Computed values

crystal; space group; system; functional; remark; V_Na hopping barrier E_mig for the easiest percolating pathway [eV]
Na3Cu2FeO6; C2/m; ion: Na, by: vacancy, directions: 1; r2SCAN+U (on a learned potential's structures, which DFT didn't relax again where its forces were small, with any size correction from that potential's own relaxations); here with no correction for the supercell's size; 0.82